Calculated properties

MgZn₅O₆ (space group R3, no. 146), -3% (10-10) biaxial strain by rigid-ion Morse (force field) -> strain energy 7.932 meV per atom, mean in-plane stress (negative in compression) -3.155 GPa
ordered Hf₀.₅Zr₀.₅S₂, 2D sheet, uniaxial ε = +2.4% along the shortest lattice translation by LDA -> computed E_gap 1.02 eV
Zr3C (space group P6322) by RPBE -> average DOS within approximately ±0.2 eV of the Fermi level 0.966 states/eV per atom
GaAlPSb (space group Pmm2, no. 25) by PET-OMat-S (machine-learned potential) -> G_Hill 35.59 GPa, aggregate Young's modulus Y (VRH) 88.88 GPa, Poisson's ratio (Hill) 0.249, empirical-model Hv 5.374 GPa, polycrystalline longitudinal sound velocity 5.091 km/s, transverse elastic wave velocity in the polycrystal 2.944 km/s
Ca₂SrP₂O₈ (space group R-3m, no. 166), uniaxial [0001] strain of +2.4% by r2SCAN+rVV10 -> strain energy 3.944 meV per atom, uniaxial stress (+ tensile, − compressive) 4.501 GPa
Ca₃PCl₃ (space group Pm-3m, no. 221), +1.2% shear, axes [110] and [001] by PBE+D3 -> computed Eg (direct) 1.758 eV
SrClI (space group F-43m, no. 216) by PBEsol -> heat of formation -2.13 eV per atom
HfZrNbN₃ (space group I4mm, no. 107), +1.6% (001) biaxial strain by vdW-DF-cx -> average DOS within approximately ±0.2 eV of the Fermi level 0.370 states/eV per atom
In₂GaAlS₆ (space group R3, no. 146), R3 configuration, 12% heteroatomic pairs by PBEsol -> V/N 19.7 Å³/atom
InGa₂N₃ (space group P3m1, no. 156) by LDA -> V/N 12.5 Å³/atom
GdLaAg₄Sn₄ (space group P4mm, no. 99) by PBEsol -> largest on-site spin moment 6.748 Bohr magnetons
Zn₃Se₂Te (space group P6₃mc, no. 186) by PBE -> electron effective mass 0.09 m_0
Ni (space group Fm-3m, no. 225) by PBEsol -> total magnetic moment per atom 0.64 μB/atom [experimental value: saturation moment per atom 0.61 μB (fcc, 0 K)]
Zn2SSe (space group P4/mmm) by LDA -> C33 158.0 GPa, C44 47.94 GPa
MnSbSe₂I (space group C2/m, no. 12), +3% (001) biaxial strain by MACE-MPA-0 (machine-learned potential) -> strain energy 7.625 meV per atom, mean in-plane stress (negative in compression) 1.371 GPa
MgNi₃O₄ (space group R-3m, no. 166), at a pressure of 1.5 GPa by PBE -> total magnetic moment per atom 0.00 μB/atom
CuAu-ordered GaAs₀.₅P₀.₅, -1.5% (001) biaxial strain by PW91 -> directionally averaged hole effective mass (harmonic mean) 0.126 m_0, strain energy 3.922 meV per atom, mean in-plane stress (negative in compression) -1.916 GPa
LiTlZn₂H₆ (space group P4/mmm, no. 123), at a pressure of 5 GPa by r2SCAN -> average DOS within approximately ±0.2 eV of the Fermi level 0.052 states/eV per atom
InS (space group P6₃/mmc, no. 194) by SevenNet-0+D3(BJ) (machine-learned potential) -> heat of formation -0.60 eV per atom [experimental value: InS (Pnnm): formation enthalpy -33 kcal/mol, or -0.716 eV/atom (298 K)]
CuAu-ordered Ga₀.₅Al₀.₅As (space group P-4m2, no. 115) by rSCAN -> V/N 22.9 Å³/atom
SrNbO₃ (space group P4/mbm, no. 127) by LDA -> mass per unit volume 6.024 g/cm³, mean nearest-neighbour distance 2.128 Å, unit-cell parameter a 5.605 Å, c-axis lattice parameter 4.011 Å, average distance from the Nb site to its 6 nearest neighbors 2.003 Å
TiVO₄ (space group Pc, no. 7) by PET-OMat-S (machine-learned potential) -> V/N 10.5 Å³/atom
In6P5As (space group C222) by SCAN (remark: doubtful: it includes the strain energy of another functional's geometry) -> heat of formation -0.35 eV per atom
SiO2 (space group P6222), +2.4% biaxial strain in the (0001) plane by PBEsol -> mean in-plane stress (negative in compression) 3.397 GPa